At the DFT (r2SCAN) level, an O vacancy near the interface of amorphous Al2O3 on amorphous InGaZnO4 (1.5 Å into the amorphous InGaZnO4 from interface 1, total charge +2, reaction: H in the O vacancy + H on a nearby anion → the vacancy + H2) (remark: one path at one site in one model; the products have a lower arrangement; only H's modes are counted; not checked against measurements) shows a zero-point energy contribution to the forward reaction barrier for hydrogen (¹H) of -0.094 eV, a zero-point vibrational energy (ZPVE) correction to the forward barrier height, deuterium case of -0.066 eV, a zero-point vibrational energy correction to the reverse activation barrier, ordinary hydrogen (¹H) of 0.008 eV, a ZPVE correction to the reverse reaction barrier with D of 0.006 eV, a zero-point energy correction to the reaction energy, with hydrogen of -0.102 eV and a ZPE correction to the reaction energy (D) of -0.072 eV. According to ωB97M-V//ωB97X-D3(BJ), the gas-phase dissociative ionization e⁻ + TaF5(NMe3) → TaF4(NMe3) + F⁺ + 2 e⁻ (remark: not checked against measurements) has a 0 K thermochemical limit for the reaction of 23.65 eV. At the DD-PBE0 on HSE06 geometries level, a H_i-P_Si pair in zinc-blende Si0.5Ge0.5 (an ordered alloy, charge +1, spin 1/2, about C3v symmetry, nucleus: Ge with 4 Si at 2.39 to 2.40 Å, 8.27 Å from the atom with the most spin, mean of 3 alike) (remark: this charge is never the stable one; the isotropic part lacks core polarization) shows an isotropic hyperfine coupling A_iso of the ⁷³Ge nucleus of -6.68 MHz and a uniaxial part (A∥ − A_iso)/2 of the Ge-73 hyperfine tensor of -0.26 MHz. At the scalar-relativistic r²SCAN level, an isolated pair of neutral Ga and Rb atoms (lowest electronic state found) shows an energy of the highest occupied orbital at an internuclear distance of 0.6 Å of -3.57 eV, an energy of the highest occupied orbital at an internuclear distance of 0.7 Å of -3.19 eV, an energy of the highest occupied orbital at an internuclear distance of 0.8 Å of -3.15 eV, an energy of the highest occupied orbital at an internuclear distance of 0.9 Å of -3.17 eV, an energy of the highest occupied orbital at an internuclear distance of 1 Å of -3.20 eV and an energy of the highest occupied orbital at an internuclear distance of 1.1 Å of -3.22 eV. According to ωB97M-V//r²SCAN+rVV10, HNEtMe adsorbed on Si(100)-(2×1), with one H on each dimer atom (molecular adsorbate, areal density 0.85 nm⁻²) (remark: not checked against measurements) has an energy of adsorption, negative when adsorption is favorable of -0.39 eV. According to DFT (PBEsol), layered hexagonal (held flat) AlN with Hf on 4.17% of the cation sites and C on 4.17% of the anion sites (stress-free, one quasi-random Al46Hf2C2N46 cell) (remark: not checked against measurements) has a relative energy (wurtzite phase = 0) of 164.9 meV per formula unit. According to hybrid DFT (HSE06), orthorhombic platinum digermanide (Pnnm, No. 58) (r²SCAN geometry, c < a < b setting) has a ⟨vF⟩ of 7.49 ×10⁵ m/s. At the r²SCAN+rVV10 level, a Br atom (in Br3Si; bonded to Si, and to Cu of the surface; one of 2 alike) of reacted SiBr4 (split into Br3Si (on Cu) and Br (on Cu)) on bare Cu(111) surface (surface concentration Γ = 1.14 nm⁻²) (remark: other products may be lower) shows a Br–Si bond length of 2.32 Å, a Br–Cu bond length to the surface of 2.86 Å and a height relative to the topmost heavy atom of the surface before adsorption of 2.8 Å.